Simulation summary

We ran optB86b-vdW on trigonal Cs2NaMnH6 (No. 164) (remark: doubtful: it includes the strain energy of another functional's geometry) and found that its formation energy per atom is -0.2 eV atom⁻¹.
When a (11-20)-oriented hexagonal HfCu2 surface (No. 191) (10.6 Å thick film) is calculated with optB88-vdW, the D(E) averaged from about 0.2 eV below to about 0.2 eV above E_F is 0.796 states/eV per atom.
We ran PBEsol on In incorporated on the Sn sublattice (In_Sn) in orthorhombic Na2ZnSn2S6 (No. 43) (substitution level 1/8) (remark: doubtful: the moment doesn't fit the electron count, so bands are partly filled on this k-mesh) and found that its theoretical largest energy gap near the Fermi level is 1.508 eV and its theoretical E_LUMO − E_HOMO is 0.000 eV. Experimentally, undoped Na2ZnSn2S6 (orthorhombic, Fdd2) has a band gap of 2.71 eV.
When the (010) surface of LaY2ScO6 (Cm) (3.7 Å film) is calculated with r2SCAN+D3(BJ), the ionization potential is 4.7 eV.
When a (100)-oriented tetragonal Li3UO4 surface (No. 139) (11.1 Å thick film) is calculated with PBEsol+U, the highest spin moment of any atom is 0.832 μ_B.
When a (10-10) slab of Co3AuSn2 (roughly 11 angstroms thick, using the ordered phase's crystallographic axes, outermost tin atoms replaced by bismuth) is calculated with vdW-DF-cx, the D(E) averaged from about 0.2 eV below to about 0.2 eV above E_F is 1.068 states/eV per atom, the spin polarization near the Fermi level is -38.36 % and the highest spin moment of any atom is 1.264 μ_B.
We ran PBEsol on Sn incorporated on the P sublattice (Sn_P) (site 4 of 4) in monoclinic InAl2BP4 (No. 6) (substitution level 1/16) and found that its theoretical E_LUMO − E_HOMO is 0.000 eV.
When a (10-10)-oriented hexagonal Zr3Ru2NiGa3 surface (No. 189) (6.1 Å thick film) is calculated with r2SCAN, the mean nearest-neighbour (NN) spacing is 2.546 Å, the z_max − z_min of the slab's atomic positions is 4.526 Å and the minimum nearest-neighbour distance is 2.437 Å.
When tetragonal Fe2GaAl (No. 123) is calculated with PBEsol+DMFT, the largest persistent d-electron local moment in the paramagnet is 0.639 μ_B and the maximum instantaneous local moment of a d shell is 1.764 μ_B.
When Ta2Mo3S5Se5 (Cm) is calculated with r2SCAN+D3(BJ), the theoretical band gap E_g is 0.0 eV.
When triclinic W2Ti2Mo4Se15S (No. 1) is calculated with r2SCAN+D3(BJ), the unit-cell parameter a is 6.646 Å, the lattice parameter b is 6.678 Å and the lattice constant c is 13.26 Å.
When a (010)-oriented monoclinic B3NPAs surface (No. 8) (7.4 Å thick film) is calculated with r2SCAN, the mean nearest-neighbour (NN) spacing is 1.709 Å, the z_max − z_min of the slab's atomic positions is 6.537 Å and the minimum nearest-neighbour distance is 1.435 Å.
When trigonal Pt2Se3S (No. 164) is calculated with SCAN+rVV10, the formation energy per atom is -0.5 eV atom⁻¹.
When a (110)-oriented tetragonal Nb5Mo surface (No. 123) (6.9 Å thick film) is calculated with r2SCAN, the E_vac − E_F is 4.6 eV.
We ran HSE06 on a neutral O monovacancy (V_O) (next to 1 Mn) in tetragonal Y2MnAsO8 (No. 119) (cell size N_atoms = 36) and found that its average outward movement of the atoms coordinating the defect site is 0.358 Å and its largest host-atom relaxation distance is 0.360 Å.
When a (110)-oriented orthorhombic BaMgH4 surface (No. 63) (11.8 Å thick film) is calculated with r2SCAN, the EA is 0.8 eV.
When a (11-20) slab of Y2CF2 (roughly 7 angstroms thick, using the ordered phase's crystallographic axes, outermost yttrium atoms replaced by bismuth) is calculated with HSEsol, the EA is 2.7 eV.
We ran HSE06 on monoclinic AuCu4Ag2In2 (No. 12) (remark: doubtful: the cell and its end members may not have kept one structure) and found that its enthalpy of mixing ΔH_mix from the C2/m end members AuAg6In2 and AuCu6In2 is 21.82 meV per atom.
When the (100) surface of BaTiNiAs2 (I-4m2) (8.0 Å film) is calculated with HSE06 (remark: doubtful), the E_vac − E_F is 3.9 eV.
When a (11-20)-oriented rhombohedral Sn3P4 surface (No. 166) (4.1 Å thick film) is calculated with r2SCAN (remark: doubtful), the D(E) averaged from about 0.2 eV below to about 0.2 eV above E_F is 0.364 states/eV per atom.
When a (100)-oriented orthorhombic Cu5Ge surface (No. 65) (7.3 Å thick film) is calculated with r2SCAN-L, the D(E) averaged from about 0.2 eV below to about 0.2 eV above E_F is 0.323 states/eV per atom.
When a (100)-oriented orthorhombic Pb4SnSe2Te3 surface (No. 44) (8.9 Å thick film) is calculated with optB88-vdW, the theoretical band gap E_g is 0.8 eV.
We ran PBEsol on Nb incorporated on the Hf sublattice (Nb_Hf) in tetragonal YHfIr2 (No. 123) (substitution level 1/8) and found that its D(E) averaged from about 0.4 eV below to about 0.4 eV above E_F is 0.694 states/eV per atom.
When a (001)-oriented monoclinic Cr2AgS4 surface (No. 12) (15.8 Å thick film) is calculated with PBEsol+DMFT, the largest persistent d-electron local moment in the paramagnet is 2.978 μ_B and the maximum instantaneous local moment of a d shell is 3.232 μ_B.